Simulation summary

When the Ti-Ga pair (Ti_{Zr}–Ga_{Zr}) in monoclinic zirconium(IV) oxide (charge -1, atom: O with 1 Ti at 1.99 Å, 2 Zr at 2.15 to 2.21 Å and 1 Ga at 2.47 Å, 2.0 Å from the defect) is calculated with HSE06 ΔSCF on r2SCAN geometries (remark: such values missed their lab check), the O 1s core-level shift relative to the same site in the perfect crystal is -0.61 eV and the ΔE_B(O 1s) relative to the perfect-crystal O site average is -0.36 eV.
We ran HSE06 ΔSCF on r2SCAN+rVV10 geometries on an O atom (in C4H13N2OTi; bonded to H and Ti; donating an H bond to O) of the adsorbed product of the step O-Ti(NMe2)3* + H2O → O-Ti(NMe2)2(OH)* + HNMe2 (earlier: Ti(NMe2)4 binds at O-H and loses NMe2 as HNMe2) on amorphous InGaZnO4 with 6.9 OH per nm² (coverage 0.86 per nm²) (remark: not checked against measurements; one small patch, and a learned potential made the glass; the surface is metastable, as it has a lower form; the product may have lower forms) and found that its ΔE_B(O 1s) relative to O bound to 2 H in H2O(g) is -4.44 eV.
We ran LAK ΔSCF on r2SCAN geometries on an O atom (neighbours Zn at 1.95 Å (which has 4 O), In at 2.07 Å (5 O), In at 2.13 Å (5 O); 3.56 Å from the defect) at an O vacancy (charge 0; the missing O was bonded to 1 In and 3 Zn; nearest metals In at 1.5 Å, Zn at 1.9 Å, Zn at 2.2 Å, Zn at 2.9 Å and Zn at 3.3 Å) in a-In-Zn-O (cation ratio In:Zn = 1:1) (remark: not checked against measurements; a learned potential made the glass) and found that its O 1s binding energy relative to the average for oxygen in the defect-free film is -0.42 eV.
We ran PBEsol ΔSCF on r2SCAN geometries on an O atom (bonded to 2 Al at 1.70 to 1.72 Å with an angle of 142°; 3.1 Å from the defect's centre; 2.7 Å into the amorphous Al2O3 from the electrode's outer plane) at Si on Mo's site (0.3 Å into the electrode from the electrode's outer plane) in a stack of sandwich of non-crystalline Al2O3 between molybdenum (110) slabs enriched in oxygen by 6.2 atoms per nm² (remark: atoms' shifts narrowly missed their lab check; one small model of the interface; the stack has a lower, rebuilt form) and found that its XPS binding-energy shift of O 1s from the same atom's defect-free value is -0.69 eV, its initial-state term of ΔE_B(O 1s) relative to the same atom in the defect-free model is -1.08 eV and its final-state (screening) contribution to the O 1s binding energy shift relative to the same atom in the defect-free structure is 0.39 eV.
We ran PBEsol ΔSCF on r2SCAN+rVV10 geometries on an O atom (bonded to O, and to W of the surface) of intact adsorbed O2 on bare (110)-oriented tungsten surface (θ = 0.88 nm⁻²) (remark: not checked against measurements; at best metastable, as a reacted form is lower) and found that its O 1s BE shift from O with 2 bonded H neighbors in H2O vapor (WF of the adsorbate-free surface added) is -2.19 eV.
We ran PBEsol ΔSCF on r2SCAN+rVV10 geometries on an O atom (bonded to C; O-C 1.14 Å) of intact adsorbed Mo(CO)6 on clean (0001) surface of hexagonal La2O3 (θ = 0.83 nm⁻²) (remark: not checked against measurements; a bond of the surface opens; a little less sure, as it converged slowly) and found that its ΔE_B(O 1s) vs. O bonded to C in gas-phase molybdenum hexacarbonyl is -1.80 eV.
We ran PBEsol ΔSCF on r2SCAN+rVV10 geometries on an O atom (bonded to C, and to Hf of the surface) of intact adsorbed CoCp(CO)2 on fluorinated monoclinic HfO2(-111) surface (18.3 F/nm²) (θ = 0.76 nm⁻²) (remark: not checked against measurements; the surface is metastable, as it has a lower form; a bond of the surface opens) and found that its core-level O 1s binding-energy shift (relative to O bonded to C in gaseous CoCp(CO)2) is 0.52 eV.
We ran r2SCAN ΔSCF on the O atom (of those within 4 Å) whose 1s level changes most at an O vacancy (charge +2) in amorphous Ga2O3 (remark: not checked against measurements; a learned potential made the glass; without the cell's charged background, about 0.2 eV higher per unit of positive charge; some sites aren't minima in HSE06; some sites include a lasting rearrangement of the glass) and found that its mean shift in O 1s core-electron binding energy (ΔCEBE) across 39 sites, measured from the oxygen average in the defect-free film is 0.34 eV, its XPS binding-energy shift of O 1s from the oxygen average in the defect-free film (lowest value among 39 sites) is -1.15 eV, its shift in O 1s core-electron binding energy (ΔCEBE) from the O average of the film without defects, maximum of 39 sites is 1.13 eV, its average O 1s binding energy shift of the 34 O atoms coordinated by 3 Ga, with respect to the O average in the defect-free film is 0.41 eV and its average O 1s binding energy shift of the 3 O atoms coordinated by 4 Ga, with respect to the O average in the defect-free film is 0.34 eV.
We ran HSE06 ΔSCF on an O atom (bonded to 3 Al at 1.80 to 1.88 Å; 2.7 Å from the defect's centre; 1.4 Å into the amorphous Al2O3 from the interface) at an O vacancy with added 2 F (charge 0; 0.9 Å into the amorphous Al2O3 from the interface) in a stack of amorphous Al2O3 on β-Ga2O3(-201) (remark: atoms' shifts narrowly missed their lab check; one small model of the interface; the glass has partly ordered; includes this model's interface dipole) and found that its ΔE_B(O 1s) relative to the mean line in defect-free β-Ga2O3 is -0.25 eV.
When an O atom (neighbours Ga at 1.82 Å (which has 4 O), Ga at 1.88 Å (5 O), In at 2.10 Å (5 O); 3.81 Å from the defect) at an O vacancy holding one H (charge -1; as H on metal; the missing O was bonded to 2 In, 1 Ga and 1 Zn; nearest metals Zn at 1.8 Å, Ga at 2.0 Å, In at 2.2 Å, In at 2.6 Å and In at 3.3 Å) in amorphous mixed oxide of indium, gallium and zinc in the atomic proportions 3:2:1 is calculated with LAK ΔSCF on r2SCAN geometries (remark: not checked against measurements; a learned potential made the glass; it may ionize in a larger cell; metals trap two of the electrons, and in HSE06 such forms are almost never as stable as charge +1; includes a lasting rearrangement of the glass; without the cell's charged background, about 0.2 eV higher per unit of positive charge), the O 1s binding energy relative to the average for oxygen in the defect-free film is 0.25 eV.
When an O atom (bonded to 1 Al at 1.79 Å, 1 Ga at 1.80 Å and 1 In at 2.23 Å; 2.4 Å from the defect's centre; 0.4 Å into the amorphous InGaZnO4 from the interface) at an O vacancy (charge +2; 0.2 Å into the amorphous InGaZnO4 from the interface) in a stack of a-Al2O3 on a-InGaZnO4 is calculated with PBEsol ΔSCF on HSE06 geometries (remark: atoms' shifts narrowly missed their lab check; one small model of the interface; includes a wider rearrangement of the stack; not converged with the cell's size), the E_B − ⟨E_B⟩ for O 1s (average taken inside the amorphous InGaZnO4 without the defect) is 0.79 eV and the O 1s initial-state shift with respect to the average binding energy in the interior of the amorphous InGaZnO4 without the defect is 0.11 eV.
When an O atom (bonded to 3 Hf at 1.92 to 2.13 Å; 3.9 Å from the defect's centre; 3.2 Å into the amorphous HfO2 from the other interface) at an O vacancy (charge +2; 5.5 Å into the amorphous HfO2 from the interface) in a stack of a-HfO2 on a-SiO2 is calculated with HSE06 ΔSCF (remark: atoms' shifts narrowly missed their lab check; one small model of the interface), the XPS binding-energy shift of O 1s from the same atom's defect-free value is 0.69 eV.
We ran HSE06 ΔSCF on r2SCAN geometries on an O atom (neighbours Zn at 2.01 Å (which has 3 O), In at 2.12 Å (5 O), In at 2.15 Å (6 O), In at 2.30 Å (6 O); 2.71 Å from the defect) at an O vacancy (charge 0; the missing O was bonded to 2 In, 1 Ga and 1 Zn; nearest metals Zn at 1.6 Å, Ga at 1.7 Å, In at 2.4 Å, In at 2.6 Å and In at 3.5 Å) in amorphous mixed oxide of indium, gallium and zinc in the atomic proportions 2:3:1 (remark: not checked against measurements; a learned potential made the glass) and found that its O 1s binding energy relative to the average for oxygen in the defect-free film is 0.06 eV.
When an O atom (neighbours Ga at 1.82 Å (which has 4 O), Zn at 1.93 Å (4 O), Zn at 1.97 Å (3 O); 3.02 Å from the defect) at interstitial H (charge -1; as H on metal; nearest metals Zn at 1.6 Å, Zn at 1.8 Å, Ga at 2.8 Å, Zn at 2.9 Å and Zn at 2.9 Å) in amorphous Ga-Zn oxide (Ga:Zn = 1:1) is calculated with LAK ΔSCF on r2SCAN geometries (remark: not checked against measurements; a learned potential made the glass; usually not the lowest form at this charge; without the cell's charged background, about 0.2 eV higher per unit of positive charge), the O 1s binding energy relative to the average for oxygen in the defect-free film is -0.61 eV.
When an O atom (in C5H7O2; bonded to C, and to Si of the surface; one of 2 alike) of reacted acetylacetone (enol) (split into C5H7O2 (on Si) and H (on Si)) on bare Si(111), with adatoms and rest atoms (2×2) (θ = 0.65 nm⁻²) is calculated with r2SCAN ΔSCF on r2SCAN+rVV10 geometries (remark: not checked against measurements; the real surface's full reconstruction is left out; other products may be lower; less sure, as electrons probably drifted into a level that the hole pulls down), the O 1s binding energy shift relative to O bonded to C in gas-phase acetylacetone is 0.43 eV and the final-state relaxation contribution to the O 1s core-level shift, referenced to O bonded to C in the free Hacac molecule is -2.25 eV.
When an O atom (in O3; bonded to 2 O) of reacted O3 (turned into ClO3 (with Cl from the slab, on Si)) on α-cristobalite SiO2(101) with 4.9 Cl per nm² (coverage 0.61 per nm²) is calculated with PBEsol ΔSCF on r2SCAN+rVV10 geometries (remark: not checked against measurements; other products may be lower; less sure, as electrons probably drifted into a level that the hole pulls down), the O 1s core-level shift relative to O bonded to 2 O in gas-phase O3 is -5.58 eV.
When an O atom (bonded to 4 In at 2.16 to 2.27 Å; 2.8 Å from the defect's centre; 4.8 Å into the amorphous In2O3 from the interface) at an O vacancy with added 2 F (charge 0; 5.5 Å into the amorphous In2O3 from the interface) in a stack of a-HfO2 on a-In2O3 is calculated with PBEsol ΔSCF on HSE06 geometries (remark: atoms' shifts narrowly missed their lab check; one small model of the interface; includes a wider rearrangement of the stack), the E_B − ⟨E_B⟩ for O 1s (average taken inside the amorphous In2O3 without the defect) is 0.56 eV, the O 1s initial-state shift with respect to the average binding energy in the interior of the amorphous In2O3 without the defect is 0.65 eV and the O 1s CLS, screening part (ref. mean line inside defect-free a-In2O3) is -0.09 eV.
When an O atom (bonded to 1 H at 0.98 Å and 2 Hf at 2.09 to 2.31 Å; bonded to the added H; 4.1 Å into the amorphous HfO2 from the interface) at an O vacancy with added 2 H (charge +4; 5.3 Å into the amorphous HfO2 from the interface) in a stack of amorphous HfO2 on amorphous InGaZnO4 is calculated with r2SCAN ΔSCF on HSE06 geometries (remark: atoms' shifts narrowly missed their lab check; one small model of the interface; includes a wider rearrangement of the stack; the passivant doesn't stay bonded at the defect), the E_B − ⟨E_B⟩ for O 1s (average taken inside the amorphous HfO2 without the defect) is 1.95 eV.
When an O atom (bonded to 4 Hf at 2.09 to 2.69 Å; 2.5 Å from the defect's centre; 4.3 Å into the monoclinic HfO2(010) from the electrode's outer plane) at interstitial F (1.9 Å into the monoclinic HfO2(010) from the electrode's outer plane) in a stack of m-HfO2(010) sandwiched by Pt(111) electrodes is calculated with LAK ΔSCF on r2SCAN geometries (remark: atoms' shifts narrowly missed their lab check; one small model of the interface), the XPS binding-energy shift of O 1s from the same atom's defect-free value is -0.25 eV.
When an O atom (of a hydroxyl; neighbours Zn at 1.94 Å (which has 4 O), Zn at 2.07 Å (4 O), In at 2.30 Å (6 O); H at 0.985 Å; 0.99 Å from the defect) at an O vacancy holding two H (charge +2; as one H on metal and a hydroxyl; the missing O was bonded to 2 In and 2 Zn; nearest metals Zn at 1.9 Å, In at 2.2 Å, In at 2.5 Å, Zn at 2.6 Å and Ga at 3.3 Å) in amorphous mixed oxide of indium, gallium and zinc in the atomic proportions 1:1:2 is calculated with r2SCAN ΔSCF (remark: a learned potential made the glass; without the cell's charged background, about 0.2 eV higher per unit of positive charge), the O 1s binding energy relative to the average for oxygen in the defect-free film is 1.70 eV.
We ran HSE06 ΔSCF on r2SCAN geometries on an O atom (of a hydroxyl; neighbours Zn at 1.98 Å (which has 4 O), Zn at 2.15 Å (5 O), In at 2.33 Å (6 O); H at 0.983 Å; 0.98 Å from the defect) at interstitial H (charge +1; as a hydroxyl; nearest metals Zn at 2.4 Å, Zn at 2.4 Å, Zn at 2.5 Å, In at 2.8 Å and Ga at 2.8 Å) in amorphous mixed oxide of indium, gallium and zinc in the atomic proportions 1:3:6 (remark: a learned potential made the glass; includes a lasting rearrangement of the glass; without the cell's charged background, about 0.2 eV higher per unit of positive charge) and found that its O 1s binding energy relative to the average for oxygen in the defect-free film is 1.33 eV.
We ran HSE06 ΔSCF on r2SCAN geometries on the O atom (of those within 4 Å) whose 1s level changes most at an O vacancy (charge 0) in amorphous mixed oxide of indium, gallium and zinc in the atomic proportions 10:1:1 (remark: not checked against measurements; a learned potential made the glass; some sites may ionize in a larger cell; some sites aren't minima in HSE06; some sites include a lasting rearrangement of the glass) and found that its mean shift in O 1s core-electron binding energy (ΔCEBE) across 26 sites, measured from the oxygen average in the defect-free film is 0.03 eV, its XPS binding-energy shift of O 1s from the oxygen average in the defect-free film (lowest value among 26 sites) is -0.61 eV, its shift in O 1s core-electron binding energy (ΔCEBE) from the O average of the film without defects, maximum of 26 sites is 0.68 eV, its 1-sigma scatter of the oxygen 1s core-electron binding energy shift (ΔCEBE) across 26 sites is 0.38 eV, its ΔE_B(O 1s) averaged over the 4 sites with a first coordination shell of 2 In and 1 Ga, measured from the mean O value in the film without defects is 0.16 eV and its average O 1s binding energy shift of the 6 O atoms coordinated by 3 In, with respect to the O average in the defect-free film is -0.22 eV.
We ran PBEsol ΔSCF on HSE06 geometries on an O atom (bonded to 1 H at 1.01 Å and 2 Ge at 1.89 to 1.98 Å; bonded to the added H; 0.6 Å into the amorphous GeO2 from the interface) at interstitial H (charge +1; 1.0 Å into the amorphous GeO2 from the interface) in a stack of GeO2/Ge(001) stack (remark: atoms' shifts narrowly missed their lab check; one small model of the interface) and found that its XPS binding-energy shift of O 1s from the same atom's defect-free value is 2.08 eV, its initial-state term of ΔE_B(O 1s) relative to the same atom in the defect-free model is 1.87 eV and its final-state (screening) contribution to the O 1s binding energy shift relative to the same atom in the defect-free structure is 0.21 eV.
When an O atom (neighbours Ga at 1.80 Å (which has 4 O), Ga at 1.83 Å (5 O), Zn at 2.07 Å (4 O)) in a-Ga-Zn-O (cation ratio Ga:Zn = 5:1) (undefected host, quenched structure no. 4) is calculated with HSE06 ΔSCF on r2SCAN geometries (remark: not checked against measurements; a learned potential made the glass), the O 1s binding energy relative to the average for oxygen in the defect-free film is -0.15 eV.
We ran LAK ΔSCF on r2SCAN geometries on an O atom (bonded to 3 Hf at 2.06 to 2.17 Å; 2.7 Å from the defect's centre; 4.7 Å into the monoclinic HfO2(010) from the electrode's outer plane) at Ti on Hf's site (2.9 Å into the monoclinic HfO2(010) from the electrode's outer plane) in a stack of TiN(001)/monoclinic HfO2(010)/TiN(001) capacitor with excess oxygen (7.5 atoms/nm²) (remark: atoms' shifts narrowly missed their lab check; one small model of the interface; the shift's zero is unsure by a few tenths of an eV) and found that its O 1s core-level binding-energy shift ΔE_B from the mean peak position 3 to 5.5 Å from the metal in monoclinic HfO2(010) with the defect absent is -0.39 eV.
When the Zn-Ti pair (Zn_{In}–Ti_{In}) in bixbyite diindium trioxide (charge 0, on the In site with 6 O at 2.18 Å and the In site with 6 O at 2.13 to 2.23 Å, atom: O with 1 Ti at 1.86 Å and 2 In at 2.15 to 2.26 Å, 1.9 Å from the defect) is calculated with r2SCAN ΔSCF (remark: such values missed their lab check), the O 1s BE shift vs. pristine crystal is -0.19 eV, the initial-state term of ΔE_B(O 1s) (defective minus perfect crystal) is -0.08 eV and the core-hole screening component of the oxygen 1s XPS chemical shift vs. the defect-free crystal is -0.11 eV.
When an O atom (bonded to 2 Si at 1.60 to 1.61 Å with an angle of 142°; 3.5 Å from the defect's centre; 4.2 Å into the amorphous Si4O5N2 from the other interface) at an N dangling bond (backed by two Si) with O in place of the N (charge 0; 3.6 Å into the amorphous Si4O5N2 from the interface) in a stack of Si4O5N2/Si(001) stack is calculated with HSE06 ΔSCF (remark: atoms' shifts narrowly missed their lab check; one small model of the interface), the E_B − ⟨E_B⟩ for O 1s (average taken inside the amorphous Si4O5N2 without the defect) is -0.20 eV.
We ran PBEsol ΔSCF on r2SCAN+rVV10 geometries on an O atom (in C3H9O3Ti; bonded to C and Ti; one of 2 alike) of the adsorbed product of the step O-H* + Ti(OMe)4 → O-Ti(OMe)3* + MeOH on hydroxylated anatase TiO2(001), with 4.7 terminal OH per nm² (coverage 0.78 per nm²) (remark: not checked against measurements; the real surface's full reconstruction is left out; the product may have lower forms) and found that its core-level O 1s binding-energy shift (relative to O bonded to C and Ti in gaseous Ti(OMe)4) is 0.13 eV.
We ran HSE06 ΔSCF on r2SCAN geometries on an O atom (of a hydroxyl; neighbours Ga at 1.96 Å (which has 5 O), Ga at 2.28 Å (5 O), In at 2.28 Å (6 O); H at 0.990 Å; 0.99 Å from the defect) at interstitial H (charge +1; as a hydroxyl; nearest metals Ga at 2.4 Å, In at 2.6 Å, Ga at 2.7 Å, In at 2.7 Å and Ga at 2.8 Å) in amorphous In-Ga oxide (In:Ga = 2:1) (remark: a learned potential made the glass; without the cell's charged background, about 0.2 eV higher per unit of positive charge) and found that its O 1s binding energy relative to the average for oxygen in the defect-free film is 1.95 eV.
We ran PBEsol ΔSCF on r2SCAN+rVV10 geometries on an O atom (bonded to H and O) of intact adsorbed H2O2 on bare Co(0001) (coverage 1.19 per nm²) (remark: not checked against measurements; at best metastable, as a reacted form is lower) and found that its O 1s CLS (ref. O bonded to H and O in gaseous H2O2, work function of the adsorbate-free surface added) is -4.23 eV.
When an O atom (neighbours Ga at 1.83 Å (which has 4 O), Ga at 1.87 Å (4 O), Zn at 1.93 Å (4 O)) in amorphous mixed oxide of indium, gallium and zinc in the atomic proportions 1:2:1 (undefected host, quenched structure no. 7) is calculated with r2SCAN ΔSCF (remark: not checked against measurements; a learned potential made the glass), the O 1s binding energy relative to the average for oxygen in the defect-free film is 0.91 eV.
When an O atom (bonded to C and Ti; accepting an H bond from N; one of 4 alike) of intact adsorbed Ti(OiPr)4 on β-Si3N4(0001) surface with 6.0 NH2 and 6.0 NH groups per nm² (θ = 0.67 nm⁻²) is calculated with r2SCAN ΔSCF on r2SCAN+rVV10 geometries (remark: not checked against measurements), the O 1s BE shift vs. O bound to C and Ti in TTIP vapor is -1.48 eV and the initial-state part of the O 1s shift (relative to O bonded to C and Ti in gaseous Ti(OiPr)4) is -0.58 eV.